DFT results

- HfO<sub>2</sub> with the antipolar Pbca structure, film constrained in plane to the (101) net of the polar phase, biaxially strained by -2%, in its own energetically favored orientation: r2SCAN+rVV10 effective coordination number of Hf 6.8, mean bond length of Hf 2.121 Å, effective coordination number of O 3.4, mean bond length of O 2.119 Å
- antipolar orthorhombic (Pbca) Hf0.5Zr0.5O2, clamped to the polar phase's (001) plane at +1% biaxial strain, in its own lowest orientation, one quasi-random Hf16Zr16O64 cell: r2SCAN+rVV10 effective coordination number of Hf 6.9, mean bond length of Hf 2.142 Å, effective coordination number of Zr 6.8, mean bond length of Zr 2.154 Å, effective coordination number of O 3.4, mean bond length of O 2.146 Å